Simulation summary

## MnCr<sub>2</sub>O<sub>4</sub> (#109), P<sub>O</sub> (site 1 of 2), sublattice concentration 1/16
revPBE results
remark: doubtful: it includes the strain energy of another functional's geometry
substitution energy E<sub>sub</sub>: 4.68 eV

## Zr<sub>4</sub>Al<sub>2</sub>CN (#164), P<sub>C</sub>, sublattice concentration 1/4
PBE results
remark: doubtful: it includes the strain energy of another functional's geometry
substitution energy E<sub>sub</sub>: 0.27 eV

## SiGe7 (Amm2), Ga substituting for Ge (site 4 of 5), 1 in 28
PET-OMat-S (machine-learned potential) results
substitution energy E<sub>sub</sub>: 0.09 eV

## Ni<sub>2</sub>Al<sub>5</sub> (#194), Ag<sub>Ni</sub> (9-fold site), sublattice concentration 1/8
LDA results
remark: doubtful: it includes the strain energy of another functional's geometry
substitution energy E<sub>sub</sub>: 2.40 eV

## ZrSiS (#67), O<sub>S</sub>, (110)-oriented, in-plane biaxial strain of +1.6%, 1 of 8 sites doped
SevenNet-l3i5 (machine-learned potential) results
substitution energy E<sub>sub</sub>: -1.07 eV

## Y<sub>3</sub>In<sub>2</sub>Al<sub>2</sub>GaN<sub>8</sub> (#8), Ca<sub>Y</sub> (site 3 of 3), sublattice concentration 1/6
PBEsol results
substitution energy E<sub>sub</sub>: 2.23 eV

## Ti3SnS8, Nb substituting for Ti in a sheet, 1 in 9
PBE results
remark: doubtful
substitution energy E<sub>sub</sub>: 0.76 eV

## KNaTa2O6 (P4/mmm), N substituting for O (4-fold site), 1 in 24
SevenNet-0 (machine-learned potential) results
substitution energy E<sub>sub</sub>: 4.67 eV

## ZrTiO<sub>4</sub> (#119), Sc<sub>Ti</sub>, (001)-oriented, in-plane biaxial strain of -1%, 1 of 5 sites doped
PET-OMat-S+D3(BJ) (machine-learned potential) results
substitution energy E<sub>sub</sub>: 0.50 eV

## Si<sub>4</sub>CGe<sub>3</sub> (#6), S<sub>C</sub> (site 2 of 2), sublattice concentration 1/4
PBEsol results
remark: doubtful: it includes the strain energy of another functional's geometry
substitution energy E<sub>sub</sub>: -1.49 eV

## δ-MoN (#186), S<sub>N</sub> (site 2 of 2), sublattice concentration 1/16
PBE results
remark: doubtful: it includes the strain energy of another functional's geometry
substitution energy E<sub>sub</sub>: 1.73 eV

## Al<sub>2</sub>PAs (#160), Mg<sub>Al</sub> (next to 3 As and 1 P), sublattice concentration 1/14
LDA results
remark: doubtful: it includes the strain energy of another functional's geometry
substitution energy E<sub>sub</sub>: 1.20 eV

## Si<sub>3</sub>C (#166), S<sub>C</sub>, sublattice concentration 1/8
PBEsol results
remark: doubtful: the cell, or its vacuum, may be too small for this result
substitution energy E<sub>sub</sub>: -0.55 eV

## Cd<sub>3</sub>HgS<sub>2</sub>Se<sub>2</sub> (#25), P<sub>Se</sub> (next to 2 Cd and 2 Hg), sublattice concentration 1/8
PBE results
remark: doubtful
substitution energy E<sub>sub</sub>: 1.65 eV

## W (#229), Cu<sub>W</sub>, sublattice concentration 1/32
SevenNet-l3i5 (machine-learned potential) results
substitution energy E<sub>sub</sub>: 1.58 eV

## TaWSi<sub>4</sub> (#65), Ti<sub>Ta</sub>, sublattice concentration 1/6
r2SCAN results
remark: doubtful: it includes the strain energy of another functional's geometry
substitution energy E<sub>sub</sub>: -0.09 eV

## Sc3GaAl2N6 (P1), In substituting for Al (site 1 of 2), 1 in 4
LDA results
remark: doubtful: it includes the strain energy of another functional's geometry
substitution energy E<sub>sub</sub>: 3.08 eV

## HfSiC2 (P3m1), N substituting for C (next to 1 Si), 1 in 16
PBE results
substitution energy E<sub>sub</sub>: -2.39 eV

## NaLiNb2Br12 (Pc), Te substituting for Br (site 4 of 12), 1 in 24
PBE+D3(BJ) results
substitution energy E<sub>sub</sub>: 2.23 eV

## MgAl2S4 (Pnma), Ge substituting for Al (4-fold site), 1 in 8
MACE-MPA-0 (machine-learned potential) results
substitution energy E<sub>sub</sub>: 2.50 eV

## YNbSe4 (P2/m), Mo substituting for Nb, 1 in 4
rev-vdW-DF2 results
substitution energy E<sub>sub</sub>: 1.73 eV

## AlOCl (Pmmn), P substituting for O, 1 in 8
rev-vdW-DF2 results
substitution energy E<sub>sub</sub>: 8.99 eV

## TiSiC<sub>2</sub> (#156), P<sub>C</sub> (site 2 of 8), sublattice concentration 1/24
LDA results
remark: doubtful: it includes the strain energy of another functional's geometry
substitution energy E<sub>sub</sub>: 0.01 eV

## ferroelectric LiTaO3 (R3c), W substituting for Ta, 1 in 8
r2SCAN results
remark: doubtful: it includes the strain energy of another functional's geometry
substitution energy E<sub>sub</sub>: 3.91 eV

## TaNbC<sub>2</sub> (#166), P<sub>C</sub>, sublattice concentration 1/14
r2SCAN results
substitution energy E<sub>sub</sub>: 1.60 eV

## W2Mo2S7Se (Cm), Cl substituting for S (site 4 of 7), 1 in 14
r2SCAN results
remark: doubtful: it includes the strain energy of another functional's geometry
substitution energy E<sub>sub</sub>: 1.45 eV

## Ga<sub>2</sub>PAs (#6), Ge<sub>As</sub> (site 1 of 3), sublattice concentration 1/6
rSCAN results
remark: doubtful: it includes the strain energy of another functional's geometry
substitution energy E<sub>sub</sub>: 1.52 eV

## BaSrTi<sub>2</sub>O<sub>6</sub> (#160), P<sub>O</sub> (5-fold site), sublattice concentration 1/18
SevenNet-0 (machine-learned potential) results
substitution energy E<sub>sub</sub>: 6.39 eV

## NaNO2 (Imm2), C substituting for O, 1 in 16
SevenNet-0 (machine-learned potential) results
substitution energy E<sub>sub</sub>: 2.79 eV

## MgZnO<sub>2</sub> (#166), N<sub>O</sub>, sublattice concentration 1/14
PBEsol results
substitution energy E<sub>sub</sub>: 5.11 eV

## PbGeSi<sub>14</sub> (#111), Ga<sub>Si</sub> (site 5 of 5), sublattice concentration 1/28
PBEsol results
remark: doubtful: it includes the strain energy of another functional's geometry
substitution energy E<sub>sub</sub>: 0.22 eV

## CuPt-ordered GaAlAs<sub>2</sub>, Si<sub>As</sub> (next to 1 Al and 3 Ga), sublattice concentration 1/14
PBE+D3(BJ) results
remark: doubtful: it includes the strain energy of another functional's geometry
substitution energy E<sub>sub</sub>: 1.62 eV